DFT results

compound & case & theory & remark & result \\
\hline
amorphous In-Ga-Zn oxide (In:Ga:Zn = 1:3:6) & O atom (bonded to 2 Ga and 1 Zn; 3.31 Å from the defect) at an O vacancy (charge 0; the missing O was bonded to 1 Ga and 3 Zn; nearest metals Zn at 1.5 Å, Ga at 2.2 Å, Zn at 2.4 Å, Zn at 2.6 Å and Ga at 3.1 Å) & LAK on r2SCAN geometries & such values missed their lab check; a learned potential made the glass; it may ionize in a larger cell & C_Q(¹⁷O) 2.80 MHz \\
a-InGaZnO (In:Ga:Zn = 1:3:2) & O atom (bonded to 2 Ga and 1 Zn; 2.96 Å from the defect) at an O vacancy holding one H (charge +1; as H on metal; the missing O was bonded to 3 Ga; nearest metals Ga at 1.8 Å, Ga at 1.8 Å, Ga at 3.3 Å, Ga at 3.4 Å and Ga at 3.4 Å) & LAK on r2SCAN geometries & such values missed their lab check; a learned potential made the glass & C_Q(¹⁷O) 5.36 MHz \\
a-InGaZnO (In:Ga:Zn = 1:4:1) & O atom (bonded to 3 Ga; 3.11 Å from the defect) at an O vacancy (charge 0; the missing O was bonded to 3 Ga; nearest metals Ga at 1.5 Å, Ga at 1.6 Å, Ga at 2.6 Å, Ga at 3.5 Å and Zn at 3.5 Å) & HSE06 on r2SCAN geometries & such values missed their lab check; a learned potential made the glass; the sign means little, as η is near 1 & C_Q(¹⁷O) 3.95 MHz \\
amorphous indium-gallium oxide (1:5 In:Ga) & O atom (bonded to 3 Ga; 2.26 Å from the defect) at an O vacancy (charge +2; the missing O was bonded to 1 In and 2 Ga; nearest metals In at 1.9 Å, Ga at 2.0 Å, Ga at 2.6 Å, Ga at 2.7 Å and In at 3.3 Å) & LAK on r2SCAN geometries & such values missed their lab check; a learned potential made the glass; includes a lasting rearrangement of the glass & C_Q(¹⁷O) 5.94 MHz \\
a-InGaZnO (In:Ga:Zn = 2:3:1) & O atom (bonded to 2 In, 1 Ga and 1 Zn; 2.15 Å from the defect) at an O vacancy with one H 6.0 Å away (charge -1; as H on metal; the missing O was bonded to 1 In and 2 Ga; the metals nearest to the vacant site are In at 2.0 Å, Zn at 2.3 Å, Ga at 2.5 Å, Ga at 3.0 Å and In at 3.1 Å) & HSE06 on r2SCAN geometries & such values missed their lab check; a learned potential made the glass; it may ionize in a larger cell; metals trap two of the electrons, and in HSE06 such forms are almost never as stable as charge +1 & C_Q(¹⁷O) 3.63 MHz \\
a-InGaZnO (In:Ga:Zn = 2:1:2) & O atom (bonded to 2 In and 1 Zn; 3.51 Å from the defect) at interstitial H (charge +1; as a hydroxyl; nearest metals Zn at 2.5 Å, Ga at 2.5 Å, Zn at 2.5 Å, In at 2.7 Å and In at 2.7 Å) & LAK on r2SCAN geometries & such values missed their lab check; a learned potential made the glass; includes a lasting rearrangement of the glass & C_Q(¹⁷O) 3.41 MHz \\
a-InGaZnO (In:Ga:Zn = 1:2:1) & O atom (bonded to 1 In, 2 Ga and 1 Zn at 1.89 to 2.16 Å), defect-free quenched configuration #7 & r²SCAN & such values missed their lab check; a learned potential made the glass & C_Q(¹⁷O) 2.32 MHz; quadrupole asymmetry parameter η 0.75 \\
amorphous gallium-zinc oxide (5:1 Ga:Zn) & O atom (bonded to 3 Ga; 3.33 Å from the defect) at interstitial H (charge +1; as a hydroxyl; nearest metals Ga at 2.3 Å, Zn at 2.4 Å, Zn at 2.8 Å, Ga at 3.0 Å and Ga at 3.3 Å) & LAK on r2SCAN geometries & such values missed their lab check; a learned potential made the glass & C_Q(¹⁷O) 5.04 MHz \\